{"formula": "trigonal ordered In0.5Ga0.5P", "sg": "P3m1", "case": "(11-20) slab, 8.0 Å thin film", "xc": "PBE+D3", "VBM depth below vacuum [eV]": 5.44}
{"formula": "W2MoReSe7S", "case": "sheet", "xc": "PBEsol", "average nearest-neighbor distance [Å]": 2.478, "vertical distance between the top and bottom atoms [Å]": 3.495, "lattice parameter along the a axis [Å]": 3.238, "unit-cell edge length b [Å]": 11.19, "average bond length from S to its 3 closest atoms [Å]": 2.375, "average bond length from Se to its 3 closest atoms [Å]": 2.523}
{"formula": "β-BiI", "sg": "C2/m", "case": "Se substituting for I (site 1 of 2), 1 in 12", "xc": "PBE+D3(BJ)", "lattice parameter along the a axis [Å]": 14.32, "unit-cell edge length b [Å]": 4.341, "unit-cell parameter c [Å]": 10.57, "mean distance between the dopant and its 2 nearest neighbours [Å]": 2.756, "change in cell volume per atom [%]": -2.420}
{"formula": "cubic CuGaAl", "sg": "F-43m", "case": "(110) slab, 6.1 Å thin film", "xc": "PBEsol", "remark": "doubtful", "DOS within ~0.2 eV of EF [states/eV per atom]": 0.387}
{"formula": "trigonal lanthanum yttriate", "sg": "P3m1", "case": "(11-20) slab, 5.7 Å thin film", "xc": "PBE", "remark": "doubtful: it includes the strain energy of another functional's geometry", "γ_surf [J/m²]": 1.14}
{"formula": "RbAuS", "sg": "Cmcm", "case": "(100) surface, 16.5 Å film", "xc": "PBEsol+D3(BJ)", "calculated direct band gap [eV]": 1.896}
{"formula": "L11 PtCu", "case": "(10-10) slab, 3.9 Å thin film", "xc": "EAM (force field)", "γ_surf [J/m²]": 2.66}
{"formula": "alpha-PbO2-type germanium(IV) oxide", "sg": "Pbcn", "case": "(001) slab, 9.6 Å thin film", "xc": "PBE", "VBM depth below vacuum [eV]": 7.66}
{"formula": "monoclinic HfGe2Si3N8", "sg": "Cm", "xc": "PBEsol", "formation enthalpy [eV/atom]": -0.75}
{"formula": "InGaAlN3", "sg": "Cm", "case": "neutral N vacancy (next to 1 Al, 1 Ga and 2 In), 36-atom cell", "xc": "r2SCAN", "calculated largest gap near EF [eV]": 2.232, "calculated electronic gap between occupied and empty levels [eV]": 0.000}
{"formula": "monoclinic YNbSe4", "sg": "P2/m", "case": "2D sheet, 3 layers thick", "xc": "vdW-DF", "workfunction [eV]": 5.85}
{"formula": "HfTiC2", "sg": "R-3m", "case": "neutral H interstitial, 28-atom cell", "xc": "r2SCAN", "maximum host-atom displacement Δr_max [Å]": 0.105}
{"formula": "wurtzite indium monoantimonide", "case": "(11-20) slab, 7.0 Å thin film", "xc": "r2SCAN", "VBM depth below vacuum [eV]": 5.13, "experiment": "InSb (F-43m): ionisation energy 4.77 eV (photothreshold)"}
{"formula": "rhombohedral ordered AlP0.4As0.6", "sg": "R3m", "xc": "HSE03", "calculated electronic band gap [eV]": 1.90}
{"formula": "tetragonal AgO4I", "sg": "I-42m", "case": "(110) slab, 11.1 Å thin film", "xc": "PBEsol", "VBM depth below vacuum [eV]": 6.85}
{"formula": "ThCr2Si2-type LaCo2P2", "sg": "I4/mmm", "case": "neutral P vacancy, 25-atom cell, from the pure elements", "xc": "r2SCAN", "remark": "doubtful: it includes the strain energy of another functional's geometry", "energy of formation [eV]": 3.57}